Computed values

* gaseous Ti(CH3)(NH2)Cp2: ωB97X-D3(BJ) permanent dipole moment 1.26 D
* C_i near the SiO2/4H-SiC(11-20) interface, interface 2, 4.6 Å inside the a-SiO2, the +2 charge state binding to 1 O and 1 Si, the -2 state to 1 O and 2 Si: HISS (remark: one site in one model; includes a wider rearrangement of the stack; its rebonding leaves an atom further out short of a bond; not converged with the cell's size; the same calculation in HSE06 missed its lab check) ε(+2/0) − E_VBM, 4H-SiC 1.29 eV
* Co (P63/mmc), substrate-free layer, 0.79 nm thick, parallel to the (0001) plane, 4 layers of atoms, upper face decorated with ordered oxygen adatoms (9.6 nm⁻²), J ∥ [1-100], T = 300 K: r2SCAN on rescaled PBEsol geometries (remark: not checked against measurements) ballistic electrical conductance per unit width with a rigid -0.2 eV shift of the Fermi level 8.01 G₀/nm, ballistic electrical conductance per unit width with a rigid -0.1 eV shift of the Fermi level 8.24 G₀/nm, ballistic electrical conductance per unit width with a rigid +0.1 eV shift of the Fermi level 8.66 G₀/nm, ballistic electrical conductance per unit width with a rigid +0.2 eV shift of the Fermi level 9.07 G₀/nm
* the reaction Hf(N(CH3)2)2Cp(NH)* → Hf(N(CH3)2)Cp(NH)* + N(CH3)2* on Hf/N-terminated HfN(100): rev-vdW-DF2 Hf-N bond length in the transition state (breaking bond) 3.62 Å, absolute value of the transition-state imaginary frequency, frozen slab 99 1/cm, net QTAIM charge on the adsorbate in the transition state -1.21 e, zero-point vibrational energy correction to the forward reaction barrier -0.07 eV
* amorphous In-Ga-Zn oxide (In:Ga:Zn = 2:1:2), Zn atom (bonded to 4 O; 3.38 Å from the defect) at an O vacancy (charge +2; the missing O was bonded to 2 In and 1 Ga; nearest metals Ga at 2.0 Å, In at 2.4 Å, In at 2.4 Å, Zn at 3.1 Å and Ga at 3.3 Å): HSE06 on r2SCAN geometries (remark: such values missed their lab check; a learned potential made the glass) zinc-67 quadrupolar coupling C_Q -23.7 MHz
* ZnO, nearest-neighbor Li_Zn–Cu_Zn pair, charge 0, spin 1, about Cs symmetry, nucleus: Li with 4 O at 1.93 to 2.17 Å, part of the defect, 3.19 Å from the atom with the most spin: DD-PBE0 on HSE06 geometries ⁷Li isotropic hyperfine coupling constant -0.10 MHz, anisotropic ⁷Li hyperfine constant b (A∥ = a + 2b) 0.88 MHz, quadrupole coupling constant χ(⁷Li) -0.15 MHz, Voronoi atomic spin population ρ 0.003 electrons
* amorphous In-Ga-O with In:Ga = 2:1, O atom (bonded to 2 In and 1 Ga; 2.98 Å from the defect) at an O vacancy holding one H (charge -1; as H on metal; the missing O was bonded to 2 In and 1 Ga; nearest metals Ga at 1.8 Å, In at 2.0 Å, In at 2.4 Å, In at 3.4 Å and In at 3.5 Å): r2SCAN (remark: not checked against measurements; a learned potential made the glass; it may ionize in a larger cell; metals trap two of the electrons, and in HSE06 such forms are almost never as stable as charge +1; includes a lasting rearrangement of the glass; without the cell's charged background, about 0.2 eV higher per unit of positive charge; with the core hole its sign may differ) initial-state ΔBE(O 1s) vs. the O mean in the defect-free film 0.48 eV, defect-induced initial-state shift in the O 1s binding energy of the same atom 0.04 eV
* ZrSiO4 (I41/amd), nearest-neighbor N_O–Al_Si pair, spin-1/2 center with charge +3 and roughly C1 symmetry: r2SCAN on HSE06 geometries total net spin on aluminum atoms 0.00 electrons, total net spin on nitrogen atoms 0.69 electrons, total net spin on oxygen atoms 0.27 electrons, total net spin on silicon atoms 0.00 electrons, total net spin on zirconium atoms 0.03 electrons
* H* on Ir(211) precovered with 1.6 hfac/nm², 1.82 nm² cell, hfac: hexafluoroacetylacetonate: RPBE//rev-vdW-DF2 (remark: the same calculation in rev-vdW-DF2 missed its lab check on clean surfaces; the clean surface's cell may differ in width) ΔE_ads relative to the clean surface (positive = weaker adsorption) 0.05 eV
* gaseous YBr3, name: yttrium tribromide: binary-encounter-Bethe (BEB) theory on G0W0 levels//ωB97X-D3(BJ) (remark: not checked against measurements) electron-impact total ionization cross section (TICS) at 12 eV 0.850 Å², electron-impact total ionization cross section (TICS) at 15 eV 4.32 Å², electron-impact total ionization cross section (TICS) at 20 eV 8.83 Å², electron-impact total ionization cross section (TICS) at 30 eV 13.9 Å², electron-impact total ionization cross section (TICS) at 50 eV 17.1 Å², electron-impact total ionization cross section (TICS) at 70 eV 17.2 Å²
* GaN:Li,Ti (2.08 and 4.17 cat%, respectively), layered hexagonal structure with the layers fixed flat, fully relaxed Ga45Ti2LiN48 supercell, one special quasi-random structure: LDA (remark: not checked against measurements) energy difference from the wurtzite phase, E − E_wurtzite 412.0 meV per formula unit
* Al,Cl-codoped t-ZrO2 (P42/nmc) with 3.12% Al on the cation sublattice and 1.56% Cl on the anion sublattice, fully relaxed Zr31AlO63Cl supercell, one special quasi-random structure: HSE06 on r2SCAN+rVV10 geometries (remark: the same calculation in r2SCAN+rVV10 missed its lab check) ΔE relative to the polar Pca2_1 phase 24.4 meV per formula unit
* Zn on Ru's site in amorphous Ru72B28, mean over sites: PBEsol on r2SCAN geometries (remark: not checked against measurements; a learned potential made the glass; some hops differ from the host atom's; sites were chosen for an easy hop of the host's atom) binding energy of the solute–V_Ru pair at neighbouring sites (positive = bound) 0.24 eV
* formation of Al(Cp)* and N(CH3)2* from Al(N(CH3)2)(Cp)* over the mixed Al/Ru-terminated (110) facet of RuAl: optB88-vdW//rev-vdW-DF2 (remark: this method puts whole depositions too far uphill; an adsorbate's ring lies on the surface, and has nearly left its metal) ΔE of reaction with adsorbates at infinite separation 0.65 eV
* CoSi (P213), I trapped at a vacancy of Si: r2SCAN (remark: not checked against measurements; the small cell strains the interstitial, raising its energy) log10 of the vacancy-to-host-atom ratio at which half of the iodine is trapped at 100 °C -116.1, log10 of the vacancy-to-host-atom ratio at which half of the iodine is trapped at 400 °C -64.2, log10 of the vacancy-to-host-atom ratio at which half of the iodine is trapped at 800 °C -40.1
* TiN(111) where the next N layer is entirely O, one in three of which bears H, reaction O-H* + SiH3(NiPr2) → O-SiH3* + HNiPr2 (first ligand exchange), 0.93 nm² supercell: transition-state theory on rev-vdW-DF2//r2SCAN+rVV10 (remark: r2SCAN+rVV10 missed its lab check on barriers) log10 of the rate coefficient in s⁻¹ for crossing the barrier out of the adsorbed state at 100 °C 5.5, log10 of the rate coefficient in s⁻¹ for crossing the barrier out of the adsorbed state at 200 °C 7.0, log10 of the rate coefficient in s⁻¹ for crossing the barrier out of the adsorbed state at 300 °C 8.0, log10 of the rate coefficient in s⁻¹ for crossing the barrier out of the adsorbed state at 400 °C 8.6
* ZnS (F-43m), interstitial Ag at the perfect screw dislocation, Burgers vector 1/2⟨110⟩, line along ⟨110⟩, core structure: shuffle set, in the middle of a six-membered ring, one defect per 15.2 Å of line: r2SCAN shortest interatomic distance to Ag at the core in charge state +1 2.34 Å, Löwdin charge on Ag at the dislocation core in charge state +1 0.41 e, distance from the dislocation core center to the most stable site, q = +1 2.0 Å, ΔV/V (Voronoi) of its most favorable site in the clean core (q = +1) 0.6 %
* amorphous In-Ga-Zn oxide (In:Ga:Zn = 2:3:1), Ga atom (neighbours O at 1.84, 1.85 and 1.89 Å; H at 1.55 Å; nearest metal Ga at 3.00 Å; 1.55 Å from the defect) at an O vacancy holding two H (charge 0; as two H on metals; the missing O was bonded to 1 In and 2 Ga; nearest metals In at 1.9 Å, Ga at 2.0 Å, Ga at 2.5 Å, Ga at 3.2 Å and Ga at 3.6 Å): HSE06 on r2SCAN geometries (remark: such values missed their lab check; a learned potential made the glass; includes a lasting rearrangement of the glass) quadrupole interaction constant C_Q of the ⁷¹Ga nucleus -19.6 MHz, electric field gradient asymmetry parameter 0.26
* amorphous phase of In-Ga-Zn-O with 1:1:2 cation stoichiometry, O atom (bonded to 2 In, 1 Ga and 1 Zn; 3.91 Å from the defect) at an O vacancy with one H 2.4 Å away (charge -1; as H on metal; the missing O was bonded to 1 In, 1 Ga and 2 Zn; the metals nearest to the vacant site are Zn at 1.5 Å, Zn at 1.6 Å, In at 2.0 Å, Ga at 3.0 Å and Ga at 3.6 Å): HSE06 on r2SCAN geometries (remark: such values missed their lab check; a learned potential made the glass; it may ionize in a larger cell; metals trap two of the electrons, and in HSE06 such forms are almost never as stable as charge +1; includes a lasting rearrangement of the glass) ¹⁷O QCC (C_Q) 2.41 MHz
* gas-phase ligand exchange Pt(CH3)3Cp + AlCl3 → Pt(CH3)2CpCl + Al(CH3)Cl2: ωB97M-V//ωB97X-D3(BJ) Eckart-barrier tunneling enhancement factor at the highest saddle point at 100 °C 1, Eckart-barrier tunneling enhancement factor at the highest saddle point at 200 °C 1, Eckart-barrier tunneling enhancement factor at the highest saddle point at 300 °C 1, Eckart-barrier tunneling enhancement factor at the highest saddle point at 400 °C 1
* zinc blende SiC, nearest-neighbor V_Si–N_C pair, lowest formation energy configuration for each q: HSE06 (remark: the spin is unsure; not checked against measurements) lowest principal value of the force dipole tensor at defect charge q = +1, Fermi level at the top of the valence band (positive when it dilates the crystal) -3.2 eV, middle principal elastic dipole moment at charge +1, Fermi level at VBM (sign convention: positive expands the crystal) -2.1 eV, elastic dipole tensor, max. principal value (q = +1, EF at VBM, > 0 for expansion) 8.4 eV
* Si2H6* → 2 SiH3* on Si-terminated NbSi2(10-12) with 6.5 nm⁻² of preadsorbed Br, supercell area of 1.53 nm²: harmonic transition-state theory on optB88-vdW//rev-vdW-DF2 (remark: the same calculation in rev-vdW-DF2 missed its lab check on clean surfaces' barriers; the surface itself rearranges; an adsorbed state may be short-lived; the layer rearranges into a higher form than its reference, and a lower one may exist; only an estimate, as no saddle converged) log₁₀ of the forward rate constant kf (s⁻¹) at 200 °C -8.3, log₁₀ of the forward rate constant kf (s⁻¹) at 300 °C -5.1, log₁₀ of the forward rate constant kf (s⁻¹) at 400 °C -2.8
* monoclinic HfO2(-111), bare before 0.8 nm⁻² of HF was added, recoil ejection of HfF from the surface, kick along the outward normal to the entire HfF group with the ligands it shares with neighbours, 6 Hf–O and 1 F–Hf surface bonds, Hf 1.71 Å beneath the top atom, cell area 1.31 nm², 0 K: r2SCAN (remark: not checked against measurements) frozen-fragment dissociation energy for loss of neutral HfF 22.57 eV
* β-Si3N4 (P63/m), C on Si's site next to Ge on Si's site, in its lowest form at each charge: HSE06 (remark: the supercell may bias an open shell's anisotropy; not checked against measurements) Fermi level above EV at which the stable charge state changes between -1 and -2, for a hydrostatic volume change of +1.5% 4.122 eV, defect level E(-1/-2) − Ev, (001) biaxial strain of -2% 4.399 eV, thermodynamic transition level (-1/-2) relative to the valence band maximum, uniaxial stress along [100] giving -1% strain, energetically preferred orientation 4.219 eV, thermodynamic transition level (-1/-2) relative to the valence band maximum, uniaxial stress along [100] giving +1% strain, energetically preferred orientation 4.150 eV